Calculated properties

amorphous SiO2 with 4.1 F per nm², reaction SiMe3(NMe2) → SiMe3* + NMe2* (opening one of the surface's Si-O bonds; SiMe3(NMe2) = (dimethylamino)trimethylsilane), 1.45 nm² cell, gas at 10 Pa by transition-state theory on optB88-vdW//r2SCAN+rVV10 (remark: r2SCAN+rVV10 missed its lab check on sticking probabilities; an unconfirmed saddle; one patch of a glass that a learned potential made; the slab has a lower form; with estimated vibrations) => Arrhenius activation energy of the reaction from the adsorbed state at 250 °C 1.19 eV, base-10 logarithm of the unimolecular rate constant from the adsorbed state in s⁻¹ at 250 °C -1.0, log10 of the reverse rate constant in s⁻¹ at 250 °C -4.7, log10 of the reaction probability per impingement at T = 250 °C -11.4
amorphous Si3N4 with 4.3 NH2 and 4.3 NH per nm², reaction [C4H7O2]* + Hf(NMe2)4 → NMe2* + [C4H7O2]Hf(NMe2)3 (Hf(NMe2)4 = tetrakis(dimethylamido)hafnium) at a full inhibitor layer of butanoic acid (bound by nPrCOOH + NH2* → C4H7O2* + NH3; 4.3 per nm²), 1.16 nm² cell, gas at 10 Pa by transition-state theory on rev-vdW-DF2//r2SCAN+rVV10 (remark: not checked against measurements; from a constrained structure, not a true saddle; its edge-sharing tetrahedra may be unusually reactive; one patch of a glass that a learned potential made; the slab has a lower form; with estimated vibrations) => Arrhenius activation energy of the reaction from the adsorbed state at 250 °C 4.98 eV, base-10 logarithm of the unimolecular rate constant from the adsorbed state in s⁻¹ at 250 °C -39.4, log10 of the reaction probability per impingement at T = 250 °C -53.0
bare (110) face of tungsten, reaction HfCp(OMe)3 → C8H13HfO3* + H* (by C-H scission; HfCp(OMe)3 = (cyclopentadienyl)trimethoxohafnium) at a full inhibitor layer of aniline (bound by aniline → C6H6N* + ½ H2; 2.0 per nm²), at a gas pressure of 10 Pa, in a 1.48 nm² simulation cell by transition-state theory on r2SCAN+rVV10 (remark: not checked against measurements; with estimated vibrations) => Arrhenius activation energy of the reaction from the adsorbed state at 250 °C 0.33 eV, log10(ν / s⁻¹) of the reaction out of the adsorbed state at 250 °C 7.1, base-10 logarithm of the unimolecular rate constant from the adsorbed state in s⁻¹ at 250 °C 3.9, log10 of the reverse rate constant in s⁻¹ at 250 °C 5.6, log10 of the reaction probability per impingement at T = 250 °C -4.7
amorphous Al2O3 with 7.2 OH nm⁻² after the reaction O-H* + WCl5 → O-WCl4* + HCl, reaction WCl4* + H2 → WHCl3* + HCl, at a gas pressure of 10 Pa, in a 1.11 nm² simulation cell by transition-state theory on optB88-vdW//r2SCAN+rVV10 (remark: not checked against measurements; one patch of a glass that a learned potential made; the precursor's own reaction is doubtful; the slab has a lower form) => Arrhenius activation energy of the reaction from the adsorbed state at 250 °C 0.94 eV, base-10 logarithm of the unimolecular rate constant from the adsorbed state in s⁻¹ at 250 °C 2.6, log10 of the reverse rate constant in s⁻¹ at 250 °C 7.9, Arrhenius activation energy of the gaseous product's desorption step, 250 °C 0.46 eV, base-10 logarithm of the product desorption rate constant in s⁻¹ at 250 °C 10.8, log10 of the reaction probability per impingement at T = 250 °C -12.8